DFT results

Hf₃PtS₃Se₅ (P3m1), -2% biaxial strain parallel to (0001) by HSE -> calculated band gap 0.41 eV
Hf3Ru2Ni (P4/mmm) by HISS+SOC -> calculated band gap 0.00 eV
MgZn₄O₅ (I4/m) by LDA -> calculated band gap 1.25 eV [observed: Zn0.8Mg0.2O (alloy, wurtzite, P63mc): optical gap = 3.75 eV (film, 300 K, nominal composition, Mg fraction 0.1725 by EDX, Tauc plot of absorption)]
ScInGaN₃ (P3m1), at a pressure of 3 GPa by QSGW -> calculated band gap 3.25 eV
Ti₂CN (I4₁/amd) by HISS -> calculated band gap 0.00 eV
HfTaGaC (P3̄m1), (112̄0) biaxial strain, ε∥ = +1%, ε⊥ = 0 by r2SCAN+SOC -> calculated band gap 0.00 eV
AgCuSb (F-43m), -4.5% biaxial strain in the (001) plane, other dimensions held by GGA-PBEsol -> calculated band gap 0.00 eV
YPSe₄ (P1̄), at a pressure of 0.5 GPa by HSE06+D3(BJ) -> calculated band gap 1.77 eV
Mn₄CP (I422), keeping the Mn₄BC lattice by GGA-PBEsol -> calculated band gap 0.00 eV
Cu₃TaS₂Te₂ (Cmm2), at a pressure of 4 GPa by HSE12s -> calculated band gap 1.70 eV
LaAlH₆ (Fm3̄m) by GW (G0W0 from HSE06) -> calculated band gap 4.42 eV
Ta2NbAsB2 (Amm2), on the lattice of Ta2NbAsP2 by TM -> calculated band gap 0.00 eV
rhombohedral LaGaO3 (R-3c), +1.2% biaxial strain in the (0001) plane by r²SCAN -> calculated band gap 4.20 eV [observed: unstrained LaGaO3 (orthorhombic perovskite, Pnma): band gap = 4.4 eV]
CoNi₇ (Fm3̄m), keeping the CoIr₇ lattice by HISS -> calculated band gap 0.00 eV
Cd₃Mg₃S₂Se₄ (P3m1) by B3LYP -> calculated band gap 2.46 eV
NbWSSe3 (P3m1), -1.6% biaxial strain in the (0001) plane by HSE06+D3(BJ) -> calculated band gap 0.00 eV